Q: What does r2SCAN+D3(BJ) give for S8 Ta5 in C2/m, no. 12 (under 1.5 GPa)?
A: The longest distance from S to its first shell of neighbours is 2.526 Å and the change in volume is -1.887 %.

Q: What does DFT-PBEsol give for CuBi2S3F in P21/m (-1% uniaxial strain along [010])?
A: The longest distance from S to its first shell of neighbours is 2.844 Å and the mean transverse strain is 0.252 %.

Task: estimate the DFT-HSE06 result for Hg2 Mg1 S3 in Cc, no. 9 (+2.4% [010] uniaxial strain).
Answer: longest distance from S to its first shell of neighbours 2.573 Å and mean transverse strain -0.843 %

Q: What does DFT-PBEsol give for Fe1 Rh2 S4 in P-1, no. 2 (+2% [001] uniaxial strain)?
A: The longest distance from S to its first shell of neighbours is 2.483 Å and the mean transverse strain is -0.480 %.